[r2SCAN+U] Ra3Mn2RuO9 (R3m): separation of the two highest valence bands in the VBM spin channel = 0.52 eV
[r2SCAN+U] ordered Mg0.5Cd0.5Cr2O4 (F-43m, No. 216): separation of the two highest valence bands in the VBM spin channel = 0.01 eV
[r2SCAN+U] NaBaMoF6 (P312): separation of the two highest valence bands in the VBM spin channel = 0.00 eV
[r2SCAN] Na3Sr2OsO6 (C2/m): separation of the two highest valence bands in the VBM spin channel = 0.03 eV
[r2SCAN+rVV10] thallium ruthenium chloride (Tl2RuCl6) (I4/mmm, No. 139): separation of the two highest valence bands in the VBM spin channel = 0.49 eV
[r2SCAN] barium actinium neptunium oxide (Ba2AcNpO6) (P21/c, No. 14): separation of the two highest valence bands in the VBM spin channel = 0.00 eV
[r2SCAN+rVV10] Rb2CuI2Cl2 (Cmce, No. 64): separation of the two highest valence bands in the VBM spin channel = 0.00 eV
[r2SCAN+U] manganese niobium molybdenum oxide (MnNbMoO6) (P42nm, No. 102): separation of the two highest valence bands in the VBM spin channel = 0.26 eV
[r2SCAN] Eu7H12Br2 (P-6, No. 174): separation of the two highest valence bands in the VBM spin channel = 0.00 eV
[r2SCAN] sodium actinium plutonium oxide (Na2AcPuO6) (P21/c, No. 14): separation of the two highest valence bands in the VBM spin channel = 0.00 eV
[r2SCAN+U] manganese scandium protactinium oxide (MnScPaO6) (P312, No. 149): separation of the two highest valence bands in the VBM spin channel = 0.32 eV
[r2SCAN] cadmium ruthenium oxide (CdRu2O6) (P-31m, No. 162): separation of the two highest valence bands in the VBM spin channel = 0.00 eV
[r2SCAN] La2Fe2O3S2 (I4/mmm, No. 139): separation of the two highest valence bands in the VBM spin channel = 0.15 eV
[r2SCAN+U] thallium cerium bromide (Tl3CeBr6) (P21/c, No. 14): separation of the two highest valence bands in the VBM spin channel = 0.00 eV, separation of the valence-band edges of the two spin channels = 0.95 eV
[r2SCAN] lithium chromium titanium sulfide (Li3Cr2TiS6) (C2/m, No. 12): separation of the two highest valence bands in the VBM spin channel = 0.09 eV
[r2SCAN] rubidium potassium plutonium oxide (RbKPuO4) (Cmcm, No. 63): separation of the two highest valence bands in the VBM spin channel = 0.80 eV